Computed values

| formula | case | theory | remark | mean formation energy per adsorbate (5.2 per nm², against CH4(g) and H2(g)) [eV] | mean formation energy per adsorbate (5.9 per nm², against CH4(g) and H2(g)) [eV] |
|---|---|---|---|---|---|
| adlayer of Cp on Si-terminated Mo$_{3}$Si(110) | 1.35 nm² cell | RPBE//rev-vdW-DF2 | not checked against measurements | 7.64 | 7.94 |